Simulation summary

Crystal & Symmetry & Case & Functional & Result \\
\hline
Na$_{2}$YAgI$_{2}$Br$_{4}$ & No. 1 & - & r2SCAN meta-GGA & static dielectric constant 7.4 \\
In$_{4}$NAs$_{2}$P & No. 160 & - & DFT-LDA & average volume per atom 23.6 Å3/atom \\
ZnBi$_{2}$Te & No. 160 & - & SevenNet-0+D3(BJ) (machine-learned potential) & formation energy from the elements -0.06 eV/atom \\
Ga4C3 & R-3m & +1.6% biaxial strain in the (0001) plane & HSE06 hybrid DFT & lowest ω$_{opt}$(Γ) (< 0 if imaginary) 97.02 1/cm \\
TiNiAgAl & F-43m & at 8 GPa & HSE06 hybrid DFT & average volume per atom 13.8 Å3/atom \\
LuZr$_{3}$In$_{2}$ & No. 164 & - & HSEsol & computed E$_{g}$ 0.00 eV \\
Mg$_{3}$ZnTe$_{4}$ & No. 121 & - & PET-MAD-S 1.6+D3(BJ) (machine-learned potential) & formation energy from the elements -0.93 eV/atom \\
B$_{2}$PSb & No. 160 & external pressure of 4 GPa & DFT (PBEsol) & lowest ω$_{opt}$(Γ) (< 0 if imaginary) 143.4 1/cm; κ$_{l}$,avg (300 K) 184.0 W m⁻¹ K⁻¹; in-plane (⊥ c) lattice thermal conductivity at 300 K 201.8 W m⁻¹ K⁻¹; phonon thermal conductivity along the c-axis at 300 K 148.3 W m⁻¹ K⁻¹; mean κ$_{lat}$ of the monoisotopic crystal at T = 300 K 232.7 W m⁻¹ K⁻¹ \\